crystal  case  method  remark  energy cost of removing a neutral HfCl group with both fragment and surface held rigid [eV]
amorphous HfO2 with 6.7 OH per nm², then with OH replaced by Cl at 3.3 per nm²  recoil ejection of HfCl from the surface, kick along the outward normal to the group HfCl as a whole with ligands that it shared with its neighbours, which has 5 Hf-O, 1 Hf-Cl and 1 Cl-Hf bonds to the surface and whose Hf lies 3.39 Å below the highest atom, 1.19 nm² cell at 0 K  HSE06 on r2SCAN geometries  not checked against measurements; a learned potential made the glass  20.96